Calculated properties

Q: What does r²SCAN give for wurtzite BeO with 8.33% Zn on the cation sublattice (zero external stress, random alloy modelled by one Be44Zn4O48 SQS) (remark: not checked against measurements)?
A: The unit-cell parameter a is 2.740 Å and the c-axis lattice parameter is 4.442 Å.

Task: estimate the LDA result for wurtzite GaN with Sc on 33.3% of the cation sites ((0001) film at +3% biaxial strain, one quasi-random Ga32Sc16N48 cell) (remark: not checked against measurements).
Answer: unit-cell parameter a 3.368 Å and c-axis lattice parameter 4.951 Å

Q: What does r²SCAN+rVV10 give for wz-GaN:Mg,Ge with 16.7% Mg and 16.7% Ge as percentages of all cation sites (zero external stress, random alloy modelled by one Ga32Mg8Ge8N48 SQS) (remark: not checked against measurements)?
A: The unit-cell parameter a is 3.197 Å and the c-axis lattice parameter is 5.183 Å.

Task: estimate the r²SCAN+rVV10 result for a (111) superlattice of rock-salt SrO and BaO (1 and 1 cation planes in turn, stress-free, space group R-3m, pseudocubic axes a ≤ b ≤ c) (remark: not checked against measurements).
Answer: cell parameter a 5.331 Å, b lattice parameter 5.331 Å, c-axis lattice constant 5.331 Å, volume per formula unit 37.88 Å³ and maximum lattice angle deviation from 90° 0.3 degrees

Task: estimate the GGA-PBEsol result for layered hexagonal Al0.75Sc0.25N alloyed with Y (8.33% of the cation sublattice), flat layers imposed (in-plane cell vectors of the wurtzite phase's (0001) plane scaled by -2% biaxial strain, one special quasi-random Al32Sc12Y4N48 cell) (remark: not checked against measurements).
Answer: unit-cell parameter a 3.224 Å and c-axis lattice parameter 4.643 Å

Q: What does r²SCAN+rVV10 give for wurtzite Ga0.75Sc0.25N with 12.5% Gd on the cation sublattice (zero external stress, random alloy modelled by one Ga30Sc12Gd6N48 SQS) (remark: not checked against measurements)?
A: The unit-cell parameter a is 3.366 Å and the c-axis lattice parameter is 5.207 Å.

Task: estimate the r²SCAN result for Mg+Zr co-substituted rocksalt GaN (cation-site fractions: 12.5% Mg, 12.5% Zr) (zero external stress, random alloy modelled by one Ga36Mg6Zr6N48 SQS) (remark: not checked against measurements).
Answer: unit-cell parameter a 4.298 Å

Task: estimate the LDA result for polar orthorhombic (Pca21) HfO2 with Ce on 6.25% of the cation sites ((111) film at -3% biaxial strain, one quasi-random Hf30Ce2O64 cell) (remark: not checked against measurements).
Answer: unit-cell parameter a 5.127 Å, unit-cell parameter b 4.960 Å and c-axis lattice parameter 4.991 Å

Q: What does r²SCAN give for Cu2Al3 in P-3m1?
A: The a-axis lattice constant is 4.102 Å and the c-axis lattice parameter is 4.991 Å.
When Cu2Al3 (P-3m1) is measured, a = 4.106, c = 5.094 Å (τ3).

Task: estimate the LDA result for a (100) TiO2/GeO2 SL (anatase) (1 and 1 cation planes in turn, stress-free, space group P21/m, the ideal anatase cell's axes) (remark: not checked against measurements).
Answer: cell parameter a 3.661 Å, b lattice parameter 3.696 Å, c-axis lattice constant 9.483 Å, volume per formula unit 32.07 Å³ and maximum lattice angle deviation from 90° 1.6 degrees

Task: estimate the r²SCAN result for hexagonal Cr2Ta in P63/mmc.
Answer: a-axis lattice constant 4.869 Å and c-axis lattice parameter 7.991 Å
In experiments on Cr2Ta (P63/mmc), a = 4.93, c = 8.07 Å (C14).

Task: estimate the r²SCAN result for wurtzite Ga0.75Sc0.25N with 8.33% Lu on the cation sublattice (zero external stress, random alloy modelled by one Ga32Sc12Lu4N48 SQS) (remark: not checked against measurements).
Answer: unit-cell parameter a 3.322 Å and c-axis lattice parameter 5.213 Å

Q: What does r²SCAN+rVV10 give for BaTiO3 in the perovskite structure with 1 vacant Ti site and 2 vacant O sites for every 8 formula units (lowest-energy configuration found, zero stress, space group Cm, pseudocubic axes with a ≤ b ≤ c) (remark: not checked against measurements)?
A: The cell parameter a is 3.985 Å, the b lattice parameter is 3.985 Å, the c-axis lattice constant is 4.061 Å, the volume per formula unit is 64.50 Å³, the average bond angle at the anions bridging octahedra is 172.0 degrees and the maximum lattice angle deviation from 90° is 0.3 degrees.

Q: What does r²SCAN+rVV10 give for wz-AlN:Mg,Si with 8.33% Mg and 8.33% Si as percentages of all cation sites ((0001) film, -3% epitaxial strain, one Al40Mg4Si4N48 SQS supercell) (remark: not checked against measurements)?
A: The unit-cell parameter a is 3.016 Å and the c-axis lattice parameter is 5.065 Å.

Q: What does GGA-PBEsol give for cubic rocksalt (B1) Al0.75Sc0.25N doped with zirconium on 18.8% of the cation sites, charge-balanced by vacancies on 6.25% of the cation sites (zero external stress, random alloy modelled by one Al24Sc12Zr9N48 SQS) (remark: not checked against measurements)?
A: The unit-cell parameter a is 4.301 Å.

Task: estimate the r²SCAN+rVV10 result for w-Al0.926Sc0.037Y0.037N with a 180° domain wall on (10-10) (IDB*-type inversion domain wall (zigzag), one random occupation of a 216-site cell).
Answer: monodomain lattice parameter a 3.146 Å and lattice parameter c of a single domain 5.010 Å

Q: What does r²SCAN+rVV10 give for wurtzite AlN with B on 4.17% of the cation sites and Gd on 4.17% of the cation sites (stress-free, one quasi-random Al44B2Gd2N48 cell) (remark: not checked against measurements)?
A: The unit-cell parameter a is 3.112 Å and the c-axis lattice parameter is 4.982 Å.

Task: estimate the HSE result for Al,Nb-codoped polar orthorhombic HfO2 (Pca2₁) with 6.25% Al and 6.25% Nb on the cation sites (zero external stress, random alloy modelled by one Hf28Al2Nb2O64 SQS) (remark: not checked against measurements).
Answer: unit-cell parameter a 5.258 Å, unit-cell parameter b 4.992 Å and c-axis lattice parameter 5.038 Å

Q: What does r²SCAN+rVV10 give for rutile TiO2 with 2 Y for Ti and 1 O vacancy in 8 formula units (lowest arrangement found, stress-free, space group Imm2, the ideal rutile cell's axes a ≤ b) (remark: not checked against measurements)?
A: The cell parameter a is 4.746 Å, the b lattice parameter is 4.746 Å, the c-axis lattice constant is 3.143 Å, the volume per formula unit is 35.20 Å³ and the maximum lattice angle deviation from 90° is 6.1 degrees.

Task: estimate the r²SCAN result for polar orthorhombic Hf0.5Zr0.5O2 (space group Pca2₁) ((001) film, +2% epitaxial strain, one Hf16Zr16O64 SQS supercell) (remark: not checked against measurements).
Answer: unit-cell parameter a 5.372 Å, unit-cell parameter b 5.152 Å and c-axis lattice parameter 5.024 Å

Task: estimate the r²SCAN+rVV10 result for perovskite-phase SrTiO3 with 1 aluminum substituted for titanium and 1 hydrogen interstitial for every 4 formula units (most stable configuration found, fully relaxed, P1 symmetry, pseudocubic a ≤ b ≤ c) (remark: not checked against measurements).
Answer: cell parameter a 3.851 Å, b lattice parameter 3.902 Å, c-axis lattice constant 3.913 Å, volume per formula unit 58.78 Å³, average bond angle at the anions bridging octahedra 171.7 degrees and maximum lattice angle deviation from 90° 0.7 degrees

Task: estimate the r²SCAN result for ZrNi2 in Fd-3m (remark: the lattice has imaginary phonons at 295 K in one or more functionals).
Answer: a-axis lattice constant 6.913 Å
As measured, it has a = 6.902 Å (C15, X-ray diffraction).

Task: estimate the GGA-PBEsol result for layered hexagonal GaN alloyed with Y (16.7% of the cation sublattice), flat layers imposed (in-plane cell vectors of the wurtzite phase's (0001) plane scaled by +2% biaxial strain, one special quasi-random Ga40Y8N48 cell) (remark: not checked against measurements).
Answer: unit-cell parameter a 3.353 Å and c-axis lattice parameter 4.900 Å

Q: What does r²SCAN+rVV10 give for perovskite LaLuO3 ((001) film at -1% biaxial strain, space group P21/m, pseudocubic axes a ≤ b) (remark: not checked against measurements)?
A: The cell parameter a is 4.109 Å, the b lattice parameter is 4.109 Å, the c-axis lattice constant is 4.186 Å, the volume per formula unit is 70.64 Å³, the average bond angle at the anions bridging octahedra is 143.0 degrees and the maximum lattice angle deviation from 90° is 1.7 degrees.